| formula | space group | system | functional | remark | result |
|---|---|---|---|---|---|
| alpha-quartz silica | P3₂21, No. 154 | Li in an interstitial position, charge 0, spin 1/2, about C1 symmetry, nucleus: Li with 4 O at 1.82 to 2.03 Å and 1 Si at 2.58 Å, part of the defect, 2.68 Å from the atom with the most spin | DFT-HSE06 | this charge is never the stable one; its structure isn't quite that of the measured centre | ⁷Li isotropic hyperfine coupling constant 2.72 MHz; dipolar HFCC A_dip of ⁷Li (A∥ = A_iso + 2A_dip) 0.85 MHz; ⁷Li quadrupole coupling constant (QCC) -0.12 MHz; spin density integrated over the atom's Voronoi cell 0.006 electrons |
| monoclinic IGZO (InGaZnO₄) | P2/m, No. 10 | Li replacing Zn neighboring N replacing O, Ga and Zn ordered in rows, charge -1, spin 1/2, on the O site with 2 Ga and 2 Zn at a mean 2.03 Å, about Cs symmetry, nucleus: Li with 4 O at 1.89 to 2.03 Å, part of the defect, 2.57 Å from the atom with the most spin | r2SCAN on HSE06 geometries | - | ⁷Li isotropic hyperfine coupling constant -1.82 MHz; dipolar HFCC A_dip of ⁷Li (A∥ = A_iso + 2A_dip) 1.97 MHz; ⁷Li quadrupole coupling constant (QCC) 0.07 MHz; spin density integrated over the atom's Voronoi cell 0.008 electrons |
| bixbyite indium oxide | Ia-3, No. 206 | Li replacing In, charge -1, spin 1/2, on the In site with 6 O at a mean 2.19 Å, about C1 symmetry, nucleus: Li with 3 O at 1.92 to 2.33 Å, part of the defect, 2.78 Å from the atom with the most spin | DD-PBE0 on HSE06 geometries | this charge is never the stable one | ⁷Li isotropic hyperfine coupling constant -1.81 MHz; dipolar HFCC A_dip of ⁷Li (A∥ = A_iso + 2A_dip) 1.35 MHz; ⁷Li quadrupole coupling constant (QCC) -0.14 MHz; spin density integrated over the atom's Voronoi cell -0.001 electrons |
| wurtzite GaN | P63mc | Li on Ga's site, charge 0, spin 1, about Cs symmetry, nucleus: Li with 4 N at 1.91 to 2.33 Å, part of the defect, 2.25 Å from the atom with the most spin | PBEsol on HSE06 geometries | - | ⁷Li isotropic hyperfine coupling constant -4.85 MHz; dipolar HFCC A_dip of ⁷Li (A∥ = A_iso + 2A_dip) -0.70 MHz; ⁷Li quadrupole coupling constant (QCC) 0.31 MHz; spin density integrated over the atom's Voronoi cell 0.038 electrons |
| diamond cubic silicon | - | vacancy neighboring Li in an interstitial position, charge +1, spin 1, about Cs symmetry, nucleus: Li with 3 Si at 2.45 to 2.54 Å, part of the defect, 2.45 Å from the atom with the most spin | DFT-HSE06 | - | ⁷Li isotropic hyperfine coupling constant 26.9 MHz; dipolar HFCC A_dip of ⁷Li (A∥ = A_iso + 2A_dip) -2.80 MHz; ⁷Li quadrupole coupling constant (QCC) -0.12 MHz; spin density integrated over the atom's Voronoi cell 0.316 electrons; PAW-sphere s spin population of the atom 0.007 electrons; p contribution to the site's PAW-sphere spin magnetisation 0.027 electrons |